{"compound": "HF/F-covered AlN(0001), 3 F per 4 top Al", "system": "non-dissociative adsorption, θ = 1.00 nm⁻²", "method": "r2SCAN+rVV10", "remark": "not checked against measurements; partly dissociated, with a bond stretched by over 18%; the slab has an unscreened polarization field; a bond of the surface opens", "adsorption energy E_ads (negative = exothermic) [eV]": -1.70}
{"compound": "gaseous SiCl(NH2)3⁺", "system": "doublet, cation of: triaminochlorosilane", "method": "ωB97X-D3(BJ)", "stockholder (Hirshfeld) charge on Si [e]": 0.53, "stockholder (Hirshfeld) charge on Cl [e]": -0.02, "lowest Hirshfeld group charge among the amido ligands [e]": 0.03, "maximum Hirshfeld charge among the amido ligands [e]": 0.23, "Hirshfeld Nα − Nβ for the Si atom": 0.02, "Hirshfeld Nα − Nβ for the Cl atom": 0.00}
{"compound": "diamond cubic Si", "space_group": "Fd-3m", "system": "Co on Si's site, charge -2, spin 3/2, about Td symmetry, nucleus: Si with 4 Si at 2.35 to 2.36 Å, 5.94 Å from the atom with the most spin, mean of 12 alike", "method": "HSE06", "remark": "sensitive to the k-mesh; the isotropic part lacks core polarization", "smallest-magnitude principal value of the ²⁹Si hyperfine tensor [MHz]": -4.53, "²⁹Si principal hyperfine coupling constant (intermediate in magnitude) [MHz]": -4.63, "²⁹Si A-tensor eigenvalue of greatest magnitude [MHz]": -6.11}
{"compound": "reactant complex of the gas-phase oxygen transfer Ir(EtCp) + N2O → IrO(EtCp) + N2", "system": "multiplicity = 3", "method": "PBE0-D3(BJ)//ωB97X-D3(BJ)", "remark": "not checked against measurements; strong spin-orbit coupling is left out", "H_rel (298 K, separated reactants as zero) [kJ mol⁻¹]": -142.9}
{"compound": "cation-deficient wurtzite AlN with 2.08% of cation sites vacant to compensate O on 6.25% of anion sites", "system": "Al47N45O3 supercell, -2% biaxial strain in the (0001) film plane", "method": "r2SCAN+rVV10", "remark": "not checked against measurements", "longitudinal bulk acoustic wave velocity along the c axis, open circuit [km/s]": 11.45}
{"compound": "neutral Ar atom interacting with a neutral Co atom in vacuum", "system": "ΔE = E_pair − ΣE_atom, lowest electronic state identified", "method": "scalar-relativistic Hartree-Fock", "remark": "not checked against measurements", "E_int at R = 1.8 Å [eV]": 4.984, "E_int at R = 2 Å [eV]": 2.884, "E_int at R = 2.2 Å [eV]": 1.793, "E_int at R = 2.4 Å [eV]": 1.170, "E_int at R = 2.6 Å [eV]": 0.780, "E_int at R = 2.8 Å [eV]": 0.521}
{"compound": "rhombohedral LaAlO3", "space_group": "R-3c", "system": "vacancy of La, in its lowest form at each charge", "method": "HSEsol", "remark": "rough, as the host's stress is far from linear; not checked against measurements", "defect relaxation volume in charge state -2 at EF = E_VBM [Å³]": 0.0, "relaxation volume at charge -2, Fermi level at the bottom of the conduction band [Å³]": 3.5}
{"compound": "interstitial H in a-InGaZnO4 cooled at a rate of 3 K ps⁻¹", "system": "structure 8, 168 atoms per cell", "method": "HISS", "remark": "a learned potential made the glass; the activation energy is too high, to judge by measurements", "long-range migration barrier from the lowest-energy site, charge state +1 [eV]": 1.21}
{"compound": "CH adsorbed on Mo(110) precovered with 6.2 O per nm²", "system": "1.12 nm² cell", "method": "rev-vdW-DF2", "closest C(ads)–Mo(surf) contact [Å]": 2.07, "C–H bond distance in the adsorbate [Å]": 1.10}
{"compound": "HCl-exposed hydroxylated m-ZrO2(-111) (starting surface 4.5 bridging OH/nm², HCl uptake 4.5 per nm²)", "system": "cell area 1.33 nm²", "method": "r2SCAN+rVV10", "remark": "a rebuilt layer, which a real surface needn't reach; from a provisional projection", "mean ICOHP in the starting surface of the oxygen–zirconium back bonds that remain intact, surface O subsequently bonded to 1 added H [eV]": -4.36, "mean ICOHP of the intact O–Zr back bonds after modification, for surface O bonded to 1 added H [eV]": -2.93}
{"compound": "OH-terminated α-quartz SiO2(0001) (geminal silanols, 9.7 OH/nm²)", "system": "etch step (*O)SiF3 + MeOH(g) → *OH + SiF3(OCH3)(g) (MeOH breaking the last Si-O back bond; once the site has reacted with 1 HF), in-plane cell area of 1.44 nm²", "method": "RPBE//r2SCAN+rVV10", "remark": "r2SCAN+rVV10 missed its lab check on barriers", "activation energy from the adsorbed state [eV]": 1.19, "barrier height relative to the separated reactants [eV]": 1.57, "reverse activation energy relative to the adsorbed products [eV]": 1.40, "overall activation energy (maximum energy rise from any state to any later state, desorption included) [eV]": 1.57}
{"compound": "HfCl adsorbed on the Hf/N-terminated HfN(100) surface", "method": "rev-vdW-DF2", "remark": "this method missed its lab check", "formation energy with Hf(s), HCl(g) and H2(g) as reference states [eV]": -0.78}
{"compound": "gas-phase reaction CrO3 → CrO2 + O", "method": "PBE0-D3(BJ)", "Cr-O bond length to the leaving ligand in the reactant [Å]": 1.563, "total Wiberg-Mayer bond index to the leaving ligand": 1.75, "relaxed force constant of the cleaved bond, before cleavage [N/m]": 832, "QTAIM charge of the leaving ligand in the reactant [e]": -0.71, "De to unrelaxed fragments [kJ mol⁻¹]": 406}
{"compound": "ZrNi2Al5", "space_group": "I4/mmm", "method": "r²SCAN", "unit-cell edge length a [Å]": 3.9973, "unit cell dimension c [Å]": 14.4872, "expt.": "a = 4.023 Å (tetragonal)"}
{"compound": "monoclinic (P21/c) ZrO2 with N on 3.12% of the anion sites and compensating vacancies on 1.56% of the O sites", "system": "stress-free, Zr32O61N2 cell", "method": "PBEsol", "remark": "not checked against measurements", "shortest cell edge in the pseudocubic setting [Å]": 5.141, "intermediate pseudocubic lattice parameter [Å]": 5.205, "largest of the three pseudocubic cell lengths [Å]": 5.305}
{"compound": "the gas-phase ion-pair formation e⁻ + HCOOMe → O2CH⁻ + CH3⁺ + e⁻", "system": "parent molecule: methyl formate", "method": "CCSD(T)//ωB97X-D3(BJ)", "remark": "not checked against measurements", "0 K thermochemical threshold energy [eV]": 10.13}
{"compound": "Si nitride Si-N bond cleavage by HF + H3O⁺ (Si(NH2)F2-N(SiH3)2 cluster, water as solvent)", "system": "extra explicit H2O: 3, etchant: 1 mol/L, preassociated, mechanism: associative", "method": "r2SCAN-D4/SMD//B3LYP-D4", "remark": "this method missed its lab check; probably overstates the barrier, as another protonated group would leave first; ωB97M-V's Si-N barriers are far below those from measured etch rates", "Gibbs energy of activation at 25 °C taken as the largest increase from the reactants or any preceding minimum [kJ mol⁻¹]": 30.2, "log10 of the Eyring rate constant per bond (s⁻¹) at 25 °C and 1 M preassociated etchant": 7.5}
{"compound": "Si3N4", "system": "nitrogen recoil atom, β-Si3N4, 182-atom supercell, T = 0 K, single 56.3 eV recoil event, site not on a 3-fold axis, coordinated by 3 Si, initial velocity along [-0.03 -0.1 0.13 1], 60° from the vector to a bonded atom, Si lying 3.4 Å along and 0.3 Å off the recoil line", "method": "r2SCAN molecular dynamics", "potential energy relative to the perfect crystal at 26.09 fs [eV]": 26.95, "potential energy relative to the perfect crystal at 38.86 fs [eV]": 40.42, "potential energy relative to the perfect crystal at 58.11 fs [eV]": 40.29, "potential energy relative to the perfect crystal at 88.94 fs [eV]": 34.96, "potential energy relative to the perfect crystal at 130.76 fs [eV]": 27.41, "potential energy relative to the perfect crystal at 195.1 fs [eV]": 25.63}
{"compound": "model native oxide of Cu: Cu2O(100), bridging OH coverage 5.6 per nm²", "system": "MoCl5 adsorbed on a full inhibitor layer of (dimethylamino)trimethylsilane (bound by SiMe3(NMe2) + H* → SiC3H9* + C2H7N; 2.8 per nm²), supercell area of 1.43 nm²", "method": "optB88-vdW//r2SCAN+rVV10", "remark": "not checked against measurements; its electronic state is in doubt; the adsorbed precursor is ionized, so this holds only at about one per cell", "molecular adsorption energy (negative if bound) [eV]": -0.99}
{"compound": "aqueous [Cr(NH3)3(OH)(H2O)2]²⁺", "system": "octahedral, quartet", "method": "B3LYP-D4/C-PCM with no outer waters", "highest harmonic vibrational frequency [1/cm]": 3810}
{"compound": "CdS", "space_group": "F-43m", "system": "twin lamella with a thickness of 3d (d = interplanar spacing) on (111), both faces combined, in a supercell with a 51 Å repeat", "method": "r²SCAN", "remark": "not checked against measurements; a shift away from the gap comes only from the repetition", "computed band gap reduction [eV]": -0.005, "VBM shift relative to the perfect crystal [eV]": 0.005, "conduction-band-edge shift with respect to the defect-free crystal, ΔE_CBM [eV]": 0.010}
{"compound": "cubic In2O3", "system": "Cu substitutional on In, charge +1, spin 3/2, on the In site with 6 O at a mean 2.18 Å, about C1 symmetry, nucleus: O with 1 Cu at 2.08 Å and 3 In at 2.16 to 2.22 Å, 2.08 Å from the atom with the most spin", "method": "DD-PBE0 on HSE06 geometries", "remark": "the ground state is unsure", "a_iso(¹⁷O) [MHz]": -14.1, "¹⁷O anisotropic HFCC A_aniso (A∥ = A_iso + 2A_aniso) [MHz]": -8.87, "¹⁷O nuclear quadrupole coupling e²Qq/h [MHz]": -2.92, "spin density integrated over the atom's Voronoi cell [electrons]": 0.152}
{"compound": "clean TiN(100) surface after uptake of 11.2 F atoms/nm²", "system": "removal of one surface atom as TiF4(g), cell area 0.71 nm²", "method": "r2SCAN+rVV10", "remark": "not checked against measurements; an upper bound; the slab may be too thin", "energy of removal at the most favourable site found, using surface ligands where any are needed [eV]": 3.26}
{"compound": "near-interface oxygen vacancy at SiO2/4H-SiC(11-20)", "system": "2-coordinated site (all Si) in amorphous SiO2, 4.7 Å away from interface 2", "method": "HSE06", "remark": "one site in one model; shallow levels aren't counted", "equilibrium defect charge at EF − EV = 0, referenced to the 4H-SiC valence band [e]": 2, "most stable charge state when EF lies at the CBM of 4H-SiC [e]": 0.00}